DFT results

r²SCAN+U predicts that triclinic Mg2Fe2Ti2VO4(PO4)5 (P1, No. 1) has a crystallographic density Dx of 3.17 g/cm³ and an energy relative to the most stable decomposition products of 12 meV per atom. DFT-r2SCAN gives Cs2Cd2O3 (P21/c) a crystallographic density Dx of 6.17 g/cm³, an energy relative to the most stable decomposition products of 16 meV per atom and an atomisation energy per atom of 2.94 eV atom⁻¹. DFT-r2SCAN predicts that tetragonal Hf4PdAu intermetallic (P4/mmm, No. 123) has a crystallographic density Dx of 14.23 g/cm³, an energy relative to the most stable decomposition products of 2 meV per atom, an atomisation energy per atom of 5.98 eV atom⁻¹ and a density of states at the Fermi level of 0.63 per eV per atom. DFT-PBEsol predicts that tetragonal Zr3Ru4Ga intermetallic (P4/mmm, No. 123) has a crystallographic density Dx of 9.68 g/cm³, an energy relative to the most stable decomposition products of 23 meV per atom and a density of states at the Fermi level of 0.25 per eV per atom. DFT-r2SCAN gives monoclinic hafnium vanadium nitride HfV47N24 (Cm, No. 8) a crystallographic density Dx of 6.43 g/cm³, an energy relative to the most stable decomposition products of 15 meV per atom, an atomisation energy per atom of 5.82 eV atom⁻¹ and a density of states at the Fermi level of 0.50 per eV per atom. DFT-r2SCAN gives orthorhombic magnesium gallium oxide Mg2Ga2O5 (Pbcm, No. 57) a crystallographic density Dx of 4.81 g/cm³, an energy relative to the most stable decomposition products of 159 meV per atom and an atomisation energy per atom of 4.95 eV atom⁻¹. DFT-r2SCAN gives orthorhombic CuGa intermetallic (Pnma, No. 62) a crystallographic density Dx of 8.05 g/cm³, an energy relative to the most stable decomposition products of 63 meV per atom, an atomisation energy per atom of 3.42 eV atom⁻¹ and a density of states at the Fermi level of 0.23 per eV per atom. vdW-DF-cx gives monoclinic zirconium telluride ZrTe3 (P2_1/m, No. 11) a crystallographic density Dx of 6.96 g/cm³, an energy relative to the most stable decomposition products of -32 meV per atom and a density of states at the Fermi level of 0.31 per eV per atom. In the lab, it shows a density of 6970 kg/m³. r²SCAN+rVV10 gives Pd3Se4 (Fd-3m) a crystallographic density Dx of 7.29 g/cm³, an energy relative to the most stable decomposition products of 35 meV per atom, an atomisation energy per atom of 3.77 eV atom⁻¹ and a density of states at the Fermi level of 0.45 per eV per atom. DFT-r2SCAN gives tetragonal MnCo2Ga8 intermetallic (P4/mmm, No. 123) a crystallographic density Dx of 6.83 g/cm³, an energy relative to the most stable decomposition products of 153 meV per atom, an atomisation energy per atom of 3.25 eV atom⁻¹ and a density of states at the Fermi level of 0.43 per eV per atom. DFT-r2SCAN gives monoclinic Ca2Ir2Al intermetallic (C2/c, No. 15) a crystallographic density Dx of 7.85 g/cm³, an energy relative to the most stable decomposition products of -40 meV per atom, an atomisation energy per atom of 5.08 eV atom⁻¹ and a density of states at the Fermi level of 0.48 per eV per atom. r²SCAN+U predicts that LiWMoO3(PO4)2 (Cm) has a crystallographic density Dx of 4.41 g/cm³ and an energy relative to the most stable decomposition products of -5 meV per atom. DFT-r2SCAN gives hexagonal Al5C3N (P6_3mc, No. 186) a crystallographic density Dx of 3.02 g/cm³, an energy relative to the most stable decomposition products of 55 meV per atom and an atomisation energy per atom of 5.54 eV atom⁻¹. Measurements on it find a density of 3.039 g/cm³ (X-ray density, X-ray diffraction). DFT-r2SCAN gives triclinic lithium manganese chromium oxide Li3MnCr2O6 (P-1, No. 2) a crystallographic density Dx of 4.32 g/cm³, an energy relative to the most stable decomposition products of 15 meV per atom and an atomisation energy per atom of 5.00 eV atom⁻¹. r²SCAN+rVV10 predicts that monoclinic Ta24B6OTe47 (Pm, No. 6) (non-spin-polarized) has a crystallographic density Dx of 8.47 g/cm³, an atomisation energy per atom of 5.11 eV atom⁻¹ and a density of states at the Fermi level of 0.233 per eV per atom. DFT-r2SCAN predicts that delta-AuSn has a crystallographic density Dx of 11.37 g/cm³, an energy relative to the most stable decomposition products of -33 meV per atom and a density of states at the Fermi level of 0.32 per eV per atom. In the lab, it shows a density of 11.833 g/cm³ (287.8 K, specific gravity of alloy at this composition).